crystal  symmetry  case  functional  result
CaNiAsN(100) surface  P4/nmm  7.3 Å film  HSE  work function 3.0 eV
TaAuAg(110) surface  P4/nmm  6.0 Å film  HISS  calculated band gap 0.0 eV